Calculated properties

Compound, Symmetry, System, Theory, Remark, E_vac − E_HOMO [eV]
indium phosphide (InP), F-43m, "(100) slab, stepped cleavage, 20.7 Å slab model with lateral cell dimensions of 5.91 × 5.91 Å", r2SCAN, "the clean faces are a reconstruction, which may need heat to form; may depend on the slab's thickness; may be a surface state", 5.06